{"compound": "reaction Ru(PhEt)(chd)* + O* → Ru(cyclo[C(CH2CH2)CHCHCHCHCH])(chd)* + OH* on Ru(10-15)", "system": "PhEt: ethylbenzene, chd: 1,3-cyclohexadiene", "method": "RPBE//rev-vdW-DF2", "remark": "this method puts whole depositions too far uphill; a bond is so stretched that an adsorbate may be little more than its pieces", "reaction energy E_rxn, non-interacting separate adsorbates [eV]": 0.75}
{"compound": "the reaction SiF2* → SiF* + F* on Mo(321)", "method": "rev-vdW-DF2", "remark": "not checked against measurements", "reaction energy E_rxn, non-interacting separate adsorbates [eV]": -0.86}
{"compound": "clean Si(100)-p(2×2) with buckled dimers", "system": "reaction PH2(tBu) → PH2* + tBu* (PH2(tBu) = (tert-butyl)phosphine), in-plane cell area 1.18 nm²", "method": "optB88-vdW//r²SCAN+rVV10", "remark": "not checked against measurements", "ΔE, separated reactants → adsorbed products [eV]": -2.84}
{"compound": "formation of MoCl* and NH2* from Mo(NH2)Cl* on the Mo/N-terminated (001) facet of β-phase Mo2N", "method": "optB88-vdW//rev-vdW-DF2", "remark": "this method puts whole depositions too far uphill; the program warned about an electronic state", "reaction energy E_rxn, non-interacting separate adsorbates [eV]": 0.73}